Within TASK, an O vacancy near the a-Al2O3/ZnO(11-20) interface (a-Al2O3 side, 0.8 Å from interface 2, local coordination 2 Al + 1 Zn) (remark: one site in one model; one charge is only metastable; includes a wider rearrangement of the stack; not converged with the cell's size; a lower structure may be missing; the same calculation in HSE06 missed its lab check) is found to have a thermodynamic charge transition level ε(+2/+1) referenced to the ZnO valence band maximum of 2.48 eV.